First-principles data

Compound; Symmetry; Functional; K0 [GPa]
monoclinic LaY6Al2; C2/m; r2SCAN; 45
Er2Mg; I4/mmm; r2SCAN; 44
orthorhombic YbRhB4; Pbam; r2SCAN; 214
cubic Y12Cu6Bi; Im-3; r2SCAN; 55
NH4CdCl3-type RbSnI3; -; r2SCAN+rVV10; 17
SrLaGe4; I-4m2; r2SCAN; 59
C36 Laves phase HfZn2; -; r2SCAN; 122
HoTe3; Cmcm; r2SCAN+rVV10; 47